Computed values

At the r2SCAN+rVV10 level, the etch step F2(g) → F (near the surface, with no covalent bond to it) + F (on 1 B) (F2 breaking its F-F bond) on monolayer h-BN (cell area 1.35 nm²) (remark: not checked against measurements) shows a reaction energy of the same dissociation, from separated reactants to the lowest product found (bonding may differ from the equation) of -1.24 eV.

At the r2SCAN on HSE06 geometries level, a nearest-neighbor N_{i}–Hf_{Al} pair in wurtzite AlN (space group P6_3mc) (charge +1, spin 1/2, about C1 symmetry, nucleus: Al with 4 N at 1.86 to 1.93 Å, 2.35 Å from the atom with the most spin) (remark: the isotropic part lacks core polarization) shows a ²⁷Al isotropic hyperfine coupling constant of 24.8 MHz and a b(²⁷Al) = (A∥ − A_iso)/2 of 4.35 MHz.

At the HSE06 on r2SCAN geometries level, an O atom (bonded to 1 In, 1 Ga and 1 Zn at 1.85 to 2.08 Å) in amorphous In-Ga-Zn-O (In:Ga:Zn = 1:1:2) (defect-free quenched configuration #7) (remark: such values missed their lab check; a learned potential made the glass) shows a C_Q(¹⁷O) of 4.14 MHz.

At the PBEsol level, the band of the Hf-O stretch of OH bonded to two Hf (the lower in wavenumber of 2 such; one mode per cell) at the reacting site after the step O-HfCl3* + H2O → O-HfCl2(OH)* + HCl (earlier: HfCl4 binds at O-H and loses Cl as HCl) on hydroxyl-terminated monoclinic HfO2(-111) with 2.3 terminal and 2.3 bridged OH per nm² (1.3 nm² surface cell) (remark: such values missed their lab check in r2SCAN+rVV10; the product may have lower forms; less sure, as it couples to atoms that were held) shows a harmonic vibrational frequency of 427 cm-1.

At the DD-PBE0 on HSE06 geometries level, a defect pair of vanadium substituting for silicon and boron substituting for carbon in 4H-SiC (space group P6_3mc) (4H polytype, charge -1, spin 1/2, on the quasi-cubic site of C and the quasi-cubic site of Si, about Cs symmetry, nucleus: Si with 4 C at 1.86 to 1.90 Å, 3.0 Å from the atom with the most spin, mean of 2 alike) (remark: a mean over unlike nuclei or directions; sensitive to the k-mesh) shows a Voronoi spin population of the atom of 0.008 electrons.

At the PBEsol on HSE06 geometries level, Ru on Ti's site in tetragonal SrTiO3 (space group I4/mcm) (charge -1, spin 1/2, about C4h symmetry, nucleus: Ru with 6 O at 1.99 to 2.03 Å, part of the defect and with the most spin) (remark: some of the distortion may be the host's own) shows a Voronoi spin population of the atom of 0.688 electrons.

According to PBEsol on r2SCAN geometries, vacancy-mediated antimony diffusion in cubic AlRu (space group Pm-3m) (substitutional on the Al site, paired with an Al vacancy, chemical potentials limited by the elemental phases or spontaneous vacancy formation, competing compounds neglected) (remark: the same calculation in r2SCAN missed its lab check; a structure wasn't relaxed in its final electronic state; the vacancy wasn't relaxed in its final electronic state; diffusion in real samples may be far faster) has a diffusion activation energy at the equilibrium vacancy concentration under Ru-rich conditions of 5.69 eV and a diffusion activation energy at the equilibrium vacancy concentration under Al-rich conditions of 6.94 eV.

At the rev-vdW-DF2 level, SiH3SiH2/CoSi(100) (Co/Si termination, acac precoverage 2.6 × 10¹⁴ cm⁻²) (1.56 nm² cell, acac: acetylacetonate) (remark: this method missed its lab check on clean surfaces; the clean surface's cell may differ in width) shows a weakening of adsorption relative to the clean surface (positive if weaker) of 1.69 eV.